DFT results

isolated Sb atom dissolved in sp²-bonded a-BN, charge state +1, averaged over the lowest-energy site in each cell
functional: r2SCAN
remark: this method missed its lab check; the glass is a bond-switching model; the guest binds to a flaw of the glass in some cells
distance from Sb to its nearest neighbor: 2.13 angstrom